Calculated properties

r2SCAN+rVV10 + harmonic transition-state theory on rescaled rev-vdW-DF2 geometries and vibrations run on outward diffusion of N at the Mo(100) surface, 1.3 N atoms/nm², from its most stable site up to 2.15 Å deep to that on the surface (remark: the same calculation in rev-vdW-DF2 missed its lab check; run without spin, though it may be magnetic) finished: log10 of the rate constant in s⁻¹ (200 °C) = -8.8, log10 of the rate constant in s⁻¹ (300 °C) = -5.0, log10 of the rate constant in s⁻¹ (400 °C) = -2.3
HSE06 ΔSCF run on Hf0.5Zr0.5O2/SiO2 (IL)/Si(001), O atom (bonded to 1 Si at 1.65 Å, 1 Hf at 2.12 Å and 1 Zr at 2.43 Å; 4.7 Å from the defect's centre; 0.8 Å into the amorphous SiO2 from the SiO2/Hf0.5Zr0.5O2 interface nearest the channel's lower face) at interstitial H (charge +1; 1.2 Å into the amorphous SiO2 from the SiO2/Hf0.5Zr0.5O2 interface nearest the channel's lower face) in a stack (remark: atoms' shifts narrowly missed their lab check; one small model of the interface) finished: core-level O 1s binding-energy shift (relative to the same atom without the defect) = 0.24 eV
r2SCAN with HSE06 band edges run on zincblende BP in #216, substitutional vanadium on the boron site, under the most favourable growth conditions for the dopant, Δμ_V = -1.72 eV and Δμ_B = -0.84 eV relative to the elemental phases (remark: the defect may not keep this charge in a larger cell; not checked against measurements) finished: formation energy with Fermi level at valence band top (charge +2) = 4.42 eV
PBEsol on HSE06 geometries run on tetragonal SrTiO3 in I4/mcm, Os on Ti's site, charge -1, spin 1/2, about C4h symmetry, nucleus: Os with 6 O at 1.99 to 2.02 Å, part of the defect and with the most spin (remark: transition-metal guests' couplings missed their lab check; some of the distortion may be the host's own; the orbital term is left out, and may be large; the isotropic part lacks core polarization) finished: axial ¹⁸⁹Os hyperfine coupling b (A∥ = a + 2b) = -62.5 MHz
transition-state theory on r2SCAN+rVV10 run on amorphous Y2Si2O7 network, one Ar atom (remark: not checked against measurements; a learned potential made the glass; uncertain by an order of magnitude or more; a real film may be far more permeable; in some cells one of the path's saddles is unconfirmed, so the barrier may be too low, or a lower path may be missing) finished: log10 of the permeability in mol/(m s Pa) (dilute gas, 25 °C, median over 5 cells) = -78.0, log10 of the permeability in mol/(m s Pa) (dilute gas, 200 °C, median over 5 cells) = -54.4, log10 of the permeability in mol/(m s Pa) (dilute gas, 400 °C, median over 5 cells) = -42.5, log10 of the permeability in mol/(m s Pa) (dilute gas, 900 °C, median over 5 cells) = -30.4
DFT-r2SCAN run on amorphous In-Ga-Zn oxide (In:Ga:Zn = 1:4:1), O atom (bonded to 1 In and 2 Ga; 2.54 Å from the defect) at an O vacancy holding one H (charge -1; as H on metal; the missing O was bonded to 1 In and 3 Ga; nearest metals Ga at 1.8 Å, Ga at 2.0 Å, In at 2.5 Å, Ga at 2.5 Å and Ga at 3.1 Å) (remark: such values missed their lab check; a learned potential made the glass; metals trap two of the electrons, and in HSE06 such forms are almost never as stable as charge +1) finished: quadrupole coupling C_Q of ¹⁷O = 5.80 MHz, field-gradient asymmetry η = 0.29
r2SCAN molecular dynamics run on clean Ge(100)-p(2×2) buckled-dimer surface after addition of 1.6 Br atoms per nm², recoil ejection of Br from the surface, Br knocked outward at 0° to the surface normal, no atom higher, 1 Br-Ge bond to the substrate, 1.28 nm² supercell at 0 K (remark: not checked against measurements) finished: outward kinetic energy left to the Br once it has escaped (estimated after a recoil of 3.845 eV) = 0.08 eV, outward kinetic energy left to the Br once it has escaped (estimated after a recoil of 4.91 eV) = 1.33 eV
r2SCAN+rVV10 run on H-terminated Si(100)-(2×1) (one H per dimer atom), etch step (*Si)2(*SiH)Si• + PF5(g) → (*Si)2(*SiH)SiF + PF4(g) (the dangling bond taking F from PF5), in-plane cell area of 1.18 nm² (remark: this method missed its lab check on barriers; other bonds change too; semilocal DFT tends to lower or remove radicals' barriers) finished: activation barrier (from the adsorbed state) = 0.43 eV, transition-state energy (relative to the separated reactants) = 0.04 eV, reverse barrier (from the adsorbed products) = 0.65 eV, overall barrier (largest rise from any state to a later one, desorption included) = 0.43 eV
PBEsol ΔSCF on r2SCAN+rVV10 geometries run on hydroxylated hexagonal La2O3(0001) (10.0 OH/nm²), surface O atom (bonded to 3 La, and to Al of the adsorbate; 0.3 Å below the adsorbate-free surface's top heavy atom; one of 2 alike) beside the adsorbed product of the step O-H* + O-AlEt2* → (O)2AlEt* + C2H6 (earlier: AlEt3 monomer binds at O-H and loses Et as C2H6), adsorbate coverage of 0.83 per nm² (remark: its lab check passed, but had no case like this; one of several forms of this termination; the surface is metastable, as it has a lower form; the product may have lower forms; a little less sure, as it converged slowly) finished: core-level O 1s binding energy (from the vacuum level of the adsorbate-free surface, calibrated to one measured line) = 532.71 eV
DFT-HSE06 run on monoclinic HfO2 in P21/c, Sn on Hf's site next to Ti on Hf's site, charge -1, spin 1/2, about C1 symmetry, nucleus: O with 1 Hf at 2.01 Å, 1 Ti at 2.04 Å and 1 Sn at 2.08 Å, 2.04 Å from the atom with the most spin finished: principal ¹⁷O hyperfine value (smallest in size) = 1.50 MHz, principal ¹⁷O hyperfine value (middle in size) = 6.25 MHz, principal ¹⁷O hyperfine value (largest in size) = 6.36 MHz, core-polarization part of the isotropic ¹⁷O hyperfine coupling = -0.35 MHz
ωB97M-V/SMD//B3LYP-D4 run on Sn-O hydrolysis step in acidic wet etching of SnO2 (modeled by the Sn(OH)3-OSn(OH)3 cluster) with aqueous H3O⁺, 1 M etchant, +2 explicit H2O, hydrolytic cleavage (remark: this method missed its lab check; rough, as its top isn't a saddle; the metal has fewer neighbors than in many solids, so may react far more easily than its film; the metal may hold too few waters; ωB97M-V's barriers on metals are below measured ones; forms with a further bridge, which can be much lower, were left out) finished: gas-phase electronic part of the Gibbs energy barrier at 25 °C = 61.6 kJ/mol, continuum solvation part of the Gibbs energy barrier at 25 °C = -16.0 kJ/mol, zero-point part of the Gibbs energy barrier at 25 °C = 0.4 kJ/mol, thermal enthalpy part of the Gibbs energy barrier at 25 °C = -2.9 kJ/mol, entropic (-TΔS) part of the Gibbs energy barrier at 25 °C = 5.7 kJ/mol
DD-PBE0 on HSE06 geometries run on GaN, lithium–manganese complex (Li_Ga–Mn_Ga), charge -2, spin 2, about Cs symmetry, nucleus: Ga with 4 N at 1.89 to 1.96 Å, 3.15 Å from the atom with the most spin, mean of 2 alike (remark: the isotropic part lacks core polarization) finished: isotropic ⁶⁹Ga hyperfine coupling a = 34.5 MHz, axial ⁶⁹Ga hyperfine coupling b (A∥ = a + 2b) = 1.79 MHz
r2SCAN+rVV10 run on polar Pca2_1 ZrO2(001) slab between the (110) faces of two molybdenum electrodes shorted together, 8 cation planes thick, bcc Mo strained to fit the film, abrupt single-domain model, polarization counted from cubic fluorite, with 1/2 F added for each outermost cation at its top interface, polarized away from the top interface, planes counted from the interface that the polarization points away from (remark: not checked against measurements) finished: out-of-plane polar cation-anion offset in cation plane 2 = 0.27 Å, out-of-plane polar cation-anion offset in cation plane 3 = 0.28 Å, out-of-plane polar cation-anion offset in cation plane 4 = 0.28 Å, out-of-plane polar cation-anion offset in cation plane 5 = 0.29 Å, out-of-plane polar cation-anion offset in cation plane 6 = 0.29 Å, out-of-plane polar cation-anion offset in cation plane 7 = 0.29 Å
optB88-vdW//rev-vdW-DF2 run on elementary step CH2OH* → CHOH* + H* on D0₂₃-type ZrAl3(110) with Al termination (remark: the same calculation in rev-vdW-DF2 missed its lab check) finished: activation barrier from the adsorbed reactant = 1.47 eV
RPBE on rescaled r2SCAN geometries run on OsAl in Pm-3m, free-standing 4.03 nm thick (110) film, 19 atomic layers, 300 K, current along [1-10] (remark: not checked against measurements) finished: ballistic conductance per width = 46.8 G₀/nm, ballistic conductance per cross-sectional area = 0.890 ×10¹⁵ S/m², ratio to the bulk's ballistic conductance per area = 0.668, ratio to the bulk's conductivity (at the same constant relaxation time) = 0.530
DD-RSH-CAM run on trigonal YOF, nickel interstitial (remark: a lower state may be missing; less sure for a partly filled d or f shell; a charge may not be stable; the host's gap may be too wide; this method missed its lab check) finished: transition level above valence band (-1/-2) = 8.24 eV, transition level below conduction band (-1/-2) = 0.29 eV
LAK on r2SCAN geometries run on non-crystalline In–Ga–Zn oxide with [In]:[Ga]:[Zn] = 1:2:1, Ga atom (bonded to 4 O; 2.38 Å from the defect) at interstitial H (charge +1; as a hydroxyl; nearest metals Ga at 2.4 Å, Ga at 2.8 Å, Ga at 2.8 Å, Zn at 2.8 Å and Ga at 2.9 Å) (remark: such values missed their lab check; a learned potential made the glass; includes a lasting rearrangement of the glass) finished: quadrupole coupling C_Q of ⁷¹Ga = -18.7 MHz
binary-encounter-Bethe (BEB) theory on G0W0 levels//ωB97X-D3(BJ) run on gaseous AuBr2, name: gold dibromide (remark: not checked against measurements) finished: total electron-impact ionization cross section at 70 eV = 14.6 Å², total electron-impact ionization cross section at 100 eV = 13.9 Å², total electron-impact ionization cross section at 200 eV = 10.9 Å², total electron-impact ionization cross section at 500 eV = 6.32 Å², total electron-impact ionization cross section at 1000 eV = 3.81 Å²
DFT-PBEsol run on grain-boundary diffusion of B in the bcc W Σ13 (431)[-111] symmetric tilt boundary (remark: the same calculation in r2SCAN missed its lab check) finished: segregation energy from its most stable site in bulk W (negative if bound) = -3.23 eV
rev-vdW-DF2 run on a bilayer of MoSSe (Se-Mo-S from the bottom) on MoSSe (S-Mo-Se from the bottom) in AbA BcB stacking, at +2% biaxial strain, sites lettered from the bottom, anions in capitals (remark: not checked against measurements) finished: electrostatic potential step (vacuum above minus below) = -48.3 mV, interlayer shear mode of rigid layers = 19.5 cm-1, interlayer breathing mode of rigid layers = 32.3 cm-1, splitting of the top two valence bands at K = 56 meV, mean electrostatic potential at the upper layer's atoms minus the lower's = -45.6 mV
DFT-r2SCAN run on amorphous In-Ga oxide (In:Ga = 1:5), O atom (bonded to 3 Ga at 1.83 to 1.95 Å), defect-free, quenched sample 5 (remark: such values missed their lab check; a learned potential made the glass) finished: quadrupole coupling C_Q of ¹⁷O = 4.83 MHz, field-gradient asymmetry η = 0.52
DFT-HSE06 run on AlN, beryllium–hydrogen complex (Be_Al–H_i), total magnetization (μB): 1 for q = -1, 0 for q = -2 (remark: one charge is never the lowest (negative U); the pair isn't bound at some charges; such values missed their lab check) finished: relaxation energy (charge -1, from the geometry of charge -2) = 1.24 eV, Huang Rhys factor (charge -1, from the geometry of charge -2) = 18, effective phonon energy (charge -1, along the -1/-2 configuration coordinate) = 65 meV, relaxation energy (charge -2, from the geometry of charge -1) = 1.60 eV, Huang Rhys factor (charge -2, from the geometry of charge -1) = 20, effective phonon energy (charge -2, along the -1/-2 configuration coordinate) = 77 meV
HISS run on ZrHfO4 in #7, yttrium–vacancy complex (Y_Zr–Vac_O), O site, 1 Hf + 2 Zr neighbours at a mean 2.11 Å, net moment 0 μB at charge +1 and 1 μB at charge 0 (remark: the host also self-traps holes; such barriers missed their lab check, and real ones can be far lower) finished: Marcus capture barrier (hole capture at charge 0) = 2.09 eV
rev-vdW-DF2 run on Sc_Al in RuAl(100) (Al termination, depth 2.8 Å) (remark: this method missed its lab check on pure metals) finished: substitution energy (Sc taken from solid Sc, Al returned to solid Al) = 0.18 eV, segregation energy (from the like site 5.8 Å deep, negative if this site is favored) = -0.02 eV
LAK on r2SCAN geometries run on In2O3 (space group Ia-3) with 4.17% of the O atoms replaced by Br (1.9×10²¹ cm⁻³), periodic neutral impurities, r2SCAN lattice of the undoped host, spin-orbit coupling neglected (remark: the same calculation in HSE06 missed its lab check) finished: Fermi level above the valence band edge = 3.617 eV, rise of the absorption edge = 1.728 eV, optical effective mass of the electrons = 0.467 m_e, unscreened plasma energy = 2.37 eV
binary-encounter-Bethe (BEB) theory on G0W0 levels//ωB97X-D3(BJ) run on gaseous SiCl3(NSi2H6), name: trichloro(disilylamino)silane (remark: not checked against measurements) finished: total electron-impact ionization cross section at 100 eV = 21.8 Å², total electron-impact ionization cross section at 200 eV = 16.6 Å², total electron-impact ionization cross section at 500 eV = 9.42 Å², total electron-impact ionization cross section at 1000 eV = 5.62 Å²
HSE06 ΔSCF on r2SCAN+rVV10 geometries run on amorphous InGaZnO4 with 6.9 OH per nm², surface Ga atom (bonded to 4 O, and to N of the adsorbate; 1.0 Å below the adsorbate-free surface's top heavy atom; one of 2 alike) beside intact adsorbed In(NMe2)3, coverage 0.86 per nm² (remark: its lab check passed, but had no case like this; one small patch, and a learned potential made the glass; the surface is metastable, as it has a lower form; its calibration, in a metal, may not carry over) finished: core-level Ga 2p3/2 binding energy (from the vacuum level of the adsorbate-free surface, calibrated to one measured line) = 1122.11 eV
ωB97M-V/C-PCM//B3LYP-D4 run on the aqueous oxidation of the In-P bond of InCl2(H2O)-PH2 (a cluster model of InP) by Br2, 3 further explicit waters, etchant at 1 mol/L, multistep oxidation (remark: this method missed its lab check; no saddle was found, so a constrained structure stands in for it; includes the metal's uptake of water; the metal may hold too few waters) finished: Gibbs energy of the first transition state relative to the separated reactants (P-Br forms and Br-Br breaks, 25 °C) = 5.8 kJ/mol
HSE06 on r2SCAN geometries run on non-crystalline In–Ga–Zn oxide with [In]:[Ga]:[Zn] = 2:1:2, H atom (neighbours Ga at 1.59 Å (which has 3 O), Zn at 1.76 Å (3 O); nearest O at 2.61 and 2.67 Å) at an O vacancy with one H 3.3 Å away (charge 0; as H on metal; the missing O was bonded to 1 In, 1 Ga and 1 Zn; the metals nearest to the vacant site are In at 1.7 Å, Zn at 2.1 Å, In at 2.2 Å, Ga at 3.4 Å and In at 3.5 Å) (remark: not checked against measurements; a learned potential made the glass; this form is never the stable one in HSE06) finished: isotropic ¹H hyperfine coupling = 2.6 MHz, principal ¹H hyperfine value (smallest in size) = 1.4 MHz, principal ¹H hyperfine value (middle in size) = 1.7 MHz, principal ¹H hyperfine value (largest in size) = 4.8 MHz
HSE06 ΔSCF on r2SCAN+rVV10 geometries run on OH-terminated α-cristobalite SiO2(101) bearing 4.9 single Si–OH groups per square nanometer, Mo atom (in C6H18MoN3; bonded to 3 N, and to O of the surface) of the adsorbed product of the step O-H* + Mo(NMe2)4 → O-Mo(NMe2)3* + HNMe2, adsorbate coverage of 0.61 per nm² (remark: not checked against measurements; the product may have lower forms; less sure for a transition metal in a compound) finished: core-level Mo 3d5/2 binding-energy shift (relative to Mo bonded to 4 N in gaseous Mo(NMe2)4) = 1.10 eV
r2SCAN+rVV10 run on sphalerite-structure GaN:(Mg,Ta) with 16.7 at.% Mg and 8.33 at.% Ta relative to all cations, zero external stress, random alloy modelled by one Ga36Mg8Ta4N48 SQS (remark: not checked against measurements) finished: energy relative to the wurtzite phase = 80.7 meV per formula unit
rev-vdW-DF2 run on Mo((CH3)3CN)(N(CH3)2)2 adsorbed on Si-terminated Mo5Si3(110) finished: net Bader charge on the adsorbate = -0.84 e, work function change on adsorption (one adsorbate per 1.68 nm²) = -1.08 eV, highest harmonic wavenumber of the adsorbate = 3107 cm-1